Ga5AlP4Sb2 [Pmm2], +0.75% biaxial strain in the (001) plane
functional: DFT (PBEsol)
remark: without LO-TO splitting
top zone-centre optical mode: 404 1/cm